Simulation summary

| Crystal | Symmetry | Case | Functional | Remark | Configurational energy relative to the ordered Amm2 structure containing 53% unlike pairs [meV atom⁻¹] |
|---|---|---|---|---|---|
| Ba2AcLaO4I2 | Pm | Amm2 order with 71% unlike pairs | MS0 | doubtful: it includes the strain energy of another functional's geometry | -13.03 |